Q: What does vdW-DF2 give for rhombohedral ScKC2O6 in R-3?
A: The electron effective mass is 1.32 electron masses.

Q: What does r2SCAN give for orthorhombic Ag2BaSiS4 in I222 (lattice fixed to that of BaAg2SiSe4)?
A: The mean distance to the nearest neighbour is 2.411 Å and the mean distance from the S site to its 3 nearest neighbours is 2.600 Å.